First-principles data

Formula & Symmetry & Theory & avg. m_h* [m0] & Conduction-band density of states effective mass [m0] & Effective electron mass m_n* in the direction of lowest mass [m0] & Heaviest principal electron mass [m0] & Energy separation to the next conduction band at the CBM [eV] & Valence-band DOS effective mass [m0] \\
\hline
2H-YCuO2 & P63/mmc & a calculation of effective masses (r²SCAN on HSE06's structure, without spin-orbit coupling) & 3.54 & 1.98 & 0.82 & 0.88 & 0.79 & 13.23 \\